## Sb3GaP4 (space group Cm)
DFT (PBEsol) results
lowest Γ-point phonon frequency excluding acoustic modes (imaginary reported as negative): 64.24 cm^-1

## cubic BAs (space group F-43m), +3.38% shear strain between [001] and [110]
PET-OMat-S (machine-learned potential) results
lowest Γ-point phonon frequency excluding acoustic modes (imaginary reported as negative): 672.8 cm^-1

## rubidium hexafluorobromate (space group R-3)
SevenNet-l3i5 (machine-learned potential) results
lowest Γ-point phonon frequency excluding acoustic modes (imaginary reported as negative): 21.67 cm^-1

## GaAl3As4 (space group Cm), +3% shear strain between [001] and [010]
DFT (LDA) results
lowest Γ-point phonon frequency excluding acoustic modes (imaginary reported as negative): 62.02 cm^-1

## Al4P3N (space group P-43m)
PBE+D3 results
lowest Γ-point phonon frequency excluding acoustic modes (imaginary reported as negative): 152.5 cm^-1

## AgLi2Sb (space group Fm-3m)
DFT (PBEsol) results
lowest Γ-point phonon frequency excluding acoustic modes (imaginary reported as negative): 75.75 cm^-1

## ordered Ge0.25Si0.75 (space group P2/m)
GFN1-xTB (tight binding) results
lowest Γ-point phonon frequency excluding acoustic modes (imaginary reported as negative): 67.76 cm^-1

## TaTi2NbSi8 (space group Amm2)
PET-OMAD-S (machine-learned potential) results
lowest Γ-point phonon frequency excluding acoustic modes (imaginary reported as negative): 123.5 cm^-1

## 2H-zinc sulfide, +2% biaxial strain in (0001), no Poisson relaxation
DFT (PBE) results
lowest Γ-point phonon frequency excluding acoustic modes (imaginary reported as negative): 70.08 cm^-1

## ordered Ta0.5Nb0.5C (space group P-6m2), +1.6% (0001) biaxial strain
DFT (r2SCAN) results
lowest Γ-point phonon frequency excluding acoustic modes (imaginary reported as negative): 199.9 cm^-1

## tetragonal rutile tin dioxide, [001] axis strained uniaxially by -3%
DFT (LDA) results
lowest Γ-point phonon frequency excluding acoustic modes (imaginary reported as negative): 79.20 cm^-1

## scandium phosphate (space group I-4), +0.8% (001) biaxial strain
DFT (PBE) results
lowest Γ-point phonon frequency excluding acoustic modes (imaginary reported as negative): 29.81 cm^-1

## LaAsSe3 (space group P2_1/m)
PET-MAD-S 1.6 (machine-learned potential) results
lowest Γ-point phonon frequency excluding acoustic modes (imaginary reported as negative): 22.47 cm^-1

## LiTlSnP2 (space group P-4m2)
MACE-MPA-0 (machine-learned potential) results
lowest Γ-point phonon frequency excluding acoustic modes (imaginary reported as negative): 36.02 cm^-1

## argutite (germanium dioxide), +2% biaxial strain in (001), no Poisson relaxation
DFT (PBE) results
lowest Γ-point phonon frequency excluding acoustic modes (imaginary reported as negative): 163.3 cm^-1

## ordered Sn0.5Ge2.5N4 (space group I-4)
DFT (PBEsol) results
lowest Γ-point phonon frequency excluding acoustic modes (imaginary reported as negative): 103.9 cm^-1
average high-frequency dielectric constant: 6.137
mean long-wavelength refractive index: 2.477

## ordered In0.25Ga0.25Al0.5N (space group P3m1)
DFT (LDA) results
lowest Γ-point phonon frequency excluding acoustic modes (imaginary reported as negative): 84.38 cm^-1

## RuCd2Al (space group Pm)
MACE-MPA-0 (machine-learned potential) results
lowest Γ-point phonon frequency excluding acoustic modes (imaginary reported as negative): 23.65 cm^-1

## CuPt-ordered In0.5Ga0.5Sb
WC results
lowest Γ-point phonon frequency excluding acoustic modes (imaginary reported as negative): 35.27 cm^-1

## Mg6SSe3Te2 (space group P3m1)
PET-OMat-S+D3(BJ) (machine-learned potential) results
lowest Γ-point phonon frequency excluding acoustic modes (imaginary reported as negative): 20.25 cm^-1

## Mg3Sb2P4 (space group P-43m), +3.6% biaxial strain in (001), no Poisson relaxation
DFT (PBEsol) results
lowest Γ-point phonon frequency excluding acoustic modes (imaginary reported as negative): 50.15 cm^-1

## ordered Cd0.5Zn0.5Se0.5Te0.5 (space group Pmm2), -0.8% (100) biaxial strain
DFT (PBE) results
lowest Γ-point phonon frequency excluding acoustic modes (imaginary reported as negative): 46.18 cm^-1

## oldhamite (calcium sulfide), -1.2% (111) biaxial strain
PET-OMat-S (machine-learned potential) results
lowest Γ-point phonon frequency excluding acoustic modes (imaginary reported as negative): 223.5 cm^-1

## ordered In0.75Ga0.25Te (space group P3m1)
PET-OMAD-S+D3(BJ) (machine-learned potential) results
lowest Γ-point phonon frequency excluding acoustic modes (imaginary reported as negative): 12.41 cm^-1

## AgCuAl3 (space group P3m1)
PET-OMat-S (machine-learned potential) results
lowest Γ-point phonon frequency excluding acoustic modes (imaginary reported as negative): 36.39 cm^-1

## rock-salt TiC (space group Fm-3m), -2% uniaxial strain along [001]
MEAM (force field) results
lowest Γ-point phonon frequency excluding acoustic modes (imaginary reported as negative): 670.3 cm^-1

## MgSn3O4 (space group P4mm)
PBE+D3(BJ) results
lowest Γ-point phonon frequency excluding acoustic modes (imaginary reported as negative): 36.28 cm^-1

## ordered SrHf0.5Ti0.5O3 (space group Amm2)
SevenNet-l3i5 (machine-learned potential) results
lowest Γ-point phonon frequency excluding acoustic modes (imaginary reported as negative): 70.08 cm^-1

## Pb2BiNbO6 (space group Amm2)
MACE-MPA-0 (machine-learned potential) results
lowest Γ-point phonon frequency excluding acoustic modes (imaginary reported as negative): 46.76 cm^-1

## hcp Mg (space group P63/mmc), at 8 GPa
MEAM (force field) results
lowest Γ-point phonon frequency excluding acoustic modes (imaginary reported as negative): 158.3 cm^-1

## ordered AlSe0.5S0.5 (space group R3m)
DFT (LDA) results
lowest Γ-point phonon frequency excluding acoustic modes (imaginary reported as negative): 74.39 cm^-1

## AgLiCl2 (space group R-3m), [0001] axis strained uniaxially by -0.5%
MACE-MPA-0+D3(BJ) (machine-learned potential) results
lowest Γ-point phonon frequency excluding acoustic modes (imaginary reported as negative): 74.42 cm^-1